Q: What does r2SCAN give for platinum (Pt) (+3% [111] uniaxial strain, lateral dimensions fixed)?
A: The mean distance to the closest neighbouring atom is 2.786 angstrom, the min. Pt–1NN distance is 2.786 angstrom and the distance from Pt to its farthest first-shell neighbor is 2.842 angstrom.

Task: estimate the r²SCAN+rVV10 result for SnZnS2 in R3m (+0.75% biaxial strain in the (0001) plane).
Answer: E_strained − E_unstrained 0.969 meV atom⁻¹ and average of the two in-plane principal stresses (tension taken as positive) 0.899 GPa

Task: estimate the PBEsol result for SrAl2Te4 in P4/nbm (-1% biaxial strain in the (110) plane).
Answer: lowest zone-centre optic mode frequency (negative when imaginary) 39.05 1/cm

Q: What does MACE-MPA-0 (machine-learned potential) give for chalcopyrite cadmium silicon arsenide (shear strain of +3% between the [110] and [001] directions)?
A: The lowest zone-centre optic mode frequency (negative when imaginary) is 44.98 1/cm.

Task: estimate the N12 result for Zr3AgAu5Al3 in Imm2, no. 44.
Answer: volume 18 Å^3/atom

Task: estimate the PET-OMAD-S+D3(BJ) (machine-learned potential) result for Rh4As4SeS3 in R3.
Answer: K0 157 GPa

Q: What does evGW@r²SCAN give for Ba2SrCaSe4 in Cmmm, no. 65?
A: The calculated energy gap is 3.7 eV.

Task: estimate the HSE06 result for LiTaPtCd in F-43m, no. 216.
Answer: calculated energy gap 1.3 eV

Task: estimate the MS0 result for In2AlGaTeSe3 in Cm.
Answer: conduction-band effective mass 0.27 m_e

Task: estimate the r2SCAN result for cinnabar-type mercuric telluride (+2% (11-20) biaxial strain).
Answer: E_strained − E_unstrained 2.605 meV atom⁻¹ and average of the two in-plane principal stresses (tension taken as positive) 0.590 GPa

Q: What does HSE06 give for Ba2Zn2SiPb in P-6m2, no. 187?
A: The DOS within ~0.2 eV of EF is 0.237 states/eV per atom, the shear modulus (VRH average) is 26.32 GPa, the E_Hill is 64.53 GPa, the elastic modulus C11 is 83.49 GPa, the elastic modulus C12 is 23.51 GPa and the elastic modulus C13 is 23.43 GPa.

Q: What does HSE12 give for Mg4CuAl in I422, no. 97?
A: The volume is 20 Å^3/atom.

Q: What does HSEsol give for BaCaZn2Pb2 in P-3m1?
A: The volume is 28 Å^3/atom.

Task: estimate the PBEsol result for Ag2GaBTe2Se2 in C2 (remark: doubtful).
Answer: mean electronic dielectric constant ε∞ 11.12 and orientationally averaged refractive index in the long-wavelength limit 3.335

Q: What does HSE06 give for CaIrSn in P4/nmm, no. 129 (+1.5% (001) biaxial strain) (remark: without LO-TO splitting)?
A: The highest-frequency Γ mode without LO–TO splitting is 210 1/cm.

Q: What does LDA give for BaGa2 in Fd-3m, no. 227?
A: The DOS within ~0.2 eV of EF is 0.599 states/eV per atom.